Simulation summary

[r²SCAN] Zn19Hf20N40 (Cm): density ρ = 9.25 g cm⁻³, energy above the lowest-energy combination of other phases = 53 meV/atom, cohesive energy = 5.52 eV atom⁻¹
[r²SCAN] TaVC2 (I4_1/amd): density ρ = 10.38 g cm⁻³, energy above the lowest-energy combination of other phases = 66 meV/atom, cohesive energy = 7.54 eV atom⁻¹, DOS at the Fermi level = 0.40 per eV per atom
[r²SCAN] Ti5Ta3Al2B8C2 (P6_3/mmc): density ρ = 7.33 g cm⁻³, energy above the lowest-energy combination of other phases = 37 meV/atom, cohesive energy = 6.87 eV atom⁻¹, DOS at the Fermi level = 0.20 per eV per atom
[r²SCAN] MoGeSi (Pnma): density ρ = 7.32 g cm⁻³, cohesive energy = 5.04 eV atom⁻¹, DOS at the Fermi level = 0.099 per eV per atom
[r²SCAN] HfCo2Si2 (Pbcm): density ρ = 9.16 g cm⁻³, energy above the lowest-energy combination of other phases = 85 meV/atom, cohesive energy = 5.63 eV atom⁻¹, DOS at the Fermi level = 0.53 per eV per atom
[r²SCAN+D4] Li2Bi2GaO5(OH)5 (P1): density ρ = 5.50 g cm⁻³, energy above the lowest-energy combination of other phases = 39 meV/atom
[r²SCAN] Ba3GaN3 (Cmcm): density ρ = 5.71 g cm⁻³, energy above the lowest-energy combination of other phases = 62 meV/atom, cohesive energy = 3.97 eV atom⁻¹
[r²SCAN+U+rVV10] CuTcO4 (P6_3mc): density ρ = 4.73 g cm⁻³, energy above the lowest-energy combination of other phases = 51 meV/atom
[r²SCAN+rVV10] Bi2S (P-3m1): density ρ = 8.27 g cm⁻³, cohesive energy = 2.92 eV atom⁻¹, DOS at the Fermi level = 0.097 per eV per atom
[r²SCAN] LiAlGe2P4 (Pc): density ρ = 3.10 g cm⁻³, cohesive energy = 3.66 eV atom⁻¹
[r²SCAN+rVV10] RbZnSb (P4/nmm): density ρ = 4.98 g cm⁻³, cohesive energy = 2.21 eV atom⁻¹, DOS at the Fermi level = 0.142 per eV per atom
[r²SCAN+rVV10] Ba5Ag6C32 (C2/m): density ρ = 4.58 g cm⁻³, energy above the lowest-energy combination of other phases = 25 meV/atom, cohesive energy = 6.54 eV atom⁻¹, DOS at the Fermi level = 0.19 per eV per atom
[r²SCAN] MgNb3C3 (I4_132): density ρ = 6.26 g cm⁻³, cohesive energy = 6.58 eV atom⁻¹, DOS at the Fermi level = 0.286 per eV per atom
[r²SCAN+rVV10] LiPN2 (I-42d): density ρ = 2.97 g cm⁻³, energy above the lowest-energy combination of other phases = -216 meV/atom, cohesive energy = 4.70 eV atom⁻¹
[r²SCAN+rVV10] Ra2Ba2O(O2)3 (Pmma): density ρ = 7.02 g cm⁻³, energy above the lowest-energy combination of other phases = 15 meV/atom, cohesive energy = 4.73 eV atom⁻¹
[r²SCAN+U] BaNiP2O7 (P2_1/c): density ρ = 4.16 g cm⁻³, energy above the lowest-energy combination of other phases = 11 meV/atom
[r²SCAN] LaSn (I4_1/amd): density ρ = 6.61 g cm⁻³, energy above the lowest-energy combination of other phases = 18 meV/atom, cohesive energy = 4.50 eV atom⁻¹, DOS at the Fermi level = 0.90 per eV per atom
[r²SCAN] K2PdSi5S12 (I4/mcm): density ρ = 2.13 g cm⁻³, energy above the lowest-energy combination of other phases = -2 meV/atom, cohesive energy = 4.14 eV atom⁻¹
[r²SCAN+U] Ba3FeW2O12 (C2/c): density ρ = 5.76 g cm⁻³, energy above the lowest-energy combination of other phases = 62 meV/atom
[r²SCAN+rVV10] Co2RuO6 (R-3): density ρ = 5.68 g cm⁻³, energy above the lowest-energy combination of other phases = 153 meV/atom, cohesive energy = 4.81 eV atom⁻¹
[r²SCAN] CuAl2VN4 (I-4): density ρ = 4.38 g cm⁻³, cohesive energy = 5.38 eV atom⁻¹
[r²SCAN+rVV10] CsSeS (C2/c): density ρ = 3.71 g cm⁻³, energy above the lowest-energy combination of other phases = 62 meV/atom, cohesive energy = 3.00 eV atom⁻¹
[r²SCAN+rVV10] Hf5Sn7O24 (P1): density ρ = 8.13 g cm⁻³, energy above the lowest-energy combination of other phases = 32 meV/atom, cohesive energy = 6.22 eV atom⁻¹
[r²SCAN] VNiB (Cmcm): density ρ = 7.04 g cm⁻³, energy above the lowest-energy combination of other phases = 43 meV/atom, cohesive energy = 5.75 eV atom⁻¹, DOS at the Fermi level = 0.61 per eV per atom